First-principles data

Q: What does ωB97M-V/SMD//B3LYP-D4 with no outer waters give for the neutral complex [AlF2(OH)(H2O)3] in water (octahedral, singlet)?
A: The lowest Al–F bond order (Wiberg) is 0.47, the largest Wiberg index of any bond between aluminum and fluorine is 0.48, the Al–hydroxido Wiberg BO is 0.54, the lowest Al–O(H2O) WBI is 0.28 and the highest Wiberg bond index (WBI) between Al and a coordinated water molecule is 0.30.